Simulation summary

| Formula | System | Theory | Remark | Result |
|---|---|---|---|---|
| gallium- and tantalum-doped TiO2 anatase (1 Ga and 1 Ta in place of titanium in 16 formula units) | lowest-energy configuration found, zero stress, space group Pmm2 | r²SCAN+rVV10 | not checked against measurements | relative contribution of O orbitals to the VB edge 0.97; CBM Ti fraction 0.97 |
| subsurface oxygen occupying an interstitial position in Ir(111) | least tightly bound of 3 adsorbed O per cell (5.2 per nm²), incorporated at its most favorable site up to 2.15 Å into the slab, with the others kept on the surface | rev-vdW-DF2 | this method missed its lab check on pure metals | energy with respect to surface-adsorbed O 2.84 eV |